Simulation summary

[optB88-vdW//rev-vdW-DF2] elementary step CHCHCHCH* + * → CHCHCHC* + H* on tetragonal MoSi2(112) with Si termination (remark: the same calculation in rev-vdW-DF2 missed its lab check): activation energy (E_a) relative to the adsorbed reactant state = 0.86 eV
[rev-vdW-DF2//r²SCAN+rVV10] bare (111) face of copper, reaction AlMe3 → AlMe2* + Me* (AlMe3 = trimethylaluminium), cell footprint 0.88 nm² (remark: not checked against measurements): reaction energy from the separated reactants to the adsorbed products = -0.72 eV
[HSE06 on r²SCAN geometries] non-crystalline Ga-Zn oxide of metal composition Ga:Zn = 5:1, O atom (bonded to 4 Ga; 3.13 Å from the defect) at an O vacancy (charge 0; the missing O was bonded to 3 Ga; nearest metals Ga at 1.5 Å, Ga at 1.9 Å, Ga at 2.5 Å, Ga at 3.1 Å and Ga at 3.5 Å) (remark: such values missed their lab check; a learned potential made the glass): nuclear quadrupole coupling constant C_Q of ¹⁷O = 2.50 MHz
[r2SCAN] polar orthorhombic Hf0.5Zr0.5O2 (space group 29) with cation-site Ga at 6.25% and compensating O vacancies on 1.56% of the O sublattice, cell and ions relaxed to zero stress, single Hf15Zr15Ga2O63 SQS cell, single-domain state, 1 along the long axis, 3 along P measured from the fluorite phase (remark: not checked against measurements): elastic tensor component C11 = 314 GPa, elastic tensor component C22 = 387 GPa, elastic tensor component C33 = 395 GPa, elastic tensor component C23 = 130 GPa, elastic tensor component C13 = 95 GPa, elastic tensor component C12 = 122 GPa
[optB88-vdW//rev-vdW-DF2] reaction SiH2SiH2* → 2 SiH2* on Si-terminated C49-TiSi2(021) (axes a < c < b) (remark: the same calculation in rev-vdW-DF2 missed its lab check; the saddle has no imaginary mode on a rigid slab; an earlier saddle may be higher): activation energy (E_a) relative to the adsorbed reactant state = 0.81 eV
[r²SCAN+rVV10] dicobalt hexacarbonyl tert-butylacetylene adsorbed on β-Si3N4(0001) with 6.0 F and 6.0 NH per nm², adsorbed as the whole molecule, 0.67 per square nanometre (remark: not checked against measurements): binding energy to the surface (negative if bound) = -0.91 eV
[HSE06] zircon-type HfSiO4, N_O–V_O center, charge 0, spin 1/2, about Cs symmetry, nucleus: Hf with 6 O at 2.05 to 2.26 Å and 1 N at 2.11 Å, 3.05 Å from the atom with the most spin (remark: this charge is never the stable one; the isotropic part lacks core polarization): principal component of A(¹⁷⁷Hf) with the smallest absolute value = -13.0 MHz, ¹⁷⁷Hf HFC principal value A_ii (second largest in magnitude) = -17.0 MHz, largest-magnitude principal value of the ¹⁷⁷Hf hyperfine tensor = -17.6 MHz
[PBEsol] α-cristobalite SiO2(101) with 4.9 Si-CH3 per nm², band of the symmetric C-H stretch of CH3 bonded to Si (8 modes per cell), cell covering 1.6 square nanometres (remark: not checked against measurements; rough, from few k-points): I_IR per cell (in-plane, x + y) = 1.0 km/mol
[LAK on r²SCAN geometries] ZnO (P63mc) with Ge on 2.08% of the Zn sites (8.8×10²⁰ cm⁻³), periodic array of neutral dopants, at the undoped r2SCAN lattice, no spin-orbit coupling (remark: the same calculation in HSE06 missed its lab check): calculated band gap change of the undoped host at the same electron concentration in a jellium background = -0.015 eV, optical gap widening in a charged cell of the undoped host with as many extra electrons and a uniform positive background = 1.605 eV, optical effective mass m*_opt of the dopant-free host with as many extra electrons and a uniform neutralizing background = 0.519 m₀, bare plasma energy of the jellium-doped host at the same electron density = 2.16 eV
[PBEsol on rescaled r²SCAN geometries (VASP)] Ag (Fm-3m, No. 225), cadmium replacing silver at the intrinsic stacking fault on the (111) plane (remark: not checked against measurements): segregation energy at the site closest to the fault plane (negative = bound) = -0.021 eV
[B2GP-PLYP-D3(BJ)//ωB97X-D3(BJ)] gas-phase dissociative ionization e⁻ + Me2O → CH2OMe + H⁺ + 2 e⁻, parent molecule: dimethyl ether (remark: this method's mean absolute error is over its lab check's limit): minimum energy thermochemically required for the reaction at 0 K = 17.56 eV
[r2SCAN] ordered Hf0.5Zr0.5O2 (Pc, No. 7), Cu_Hf center, ordered alloy, ground-state structure in each charge state (remark: not checked against measurements): ΔV_rel (q = -3, E_F = E_V) = 8.4 Å³, relaxation volume (charge state -3, electron reservoir at the CBM) = 2.1 Å³, slope of defect formation energy vs. (001) biaxial tensile strain, charge state -3, Fermi level at VBM = -83 meV/%, strain coefficient of the formation energy for uniaxial stress along [100], tension positive, charge state q = -3, E_F = VBM = 24 meV/%